- Na4UO5 (space group I4/m), (001) surface, 4.6 Å film: r²SCAN+D3(BJ) (remark: doubtful: it includes the strain energy of another functional's geometry) surface energy 0.8 J/m2